[r2SCAN+rVV10] Pm-3m YPd3(111) on R-3m Sb2Te3(0001): minimum atom–atom distance between film and substrate = 2.62 Å, interfacial dipole = -0.185 eV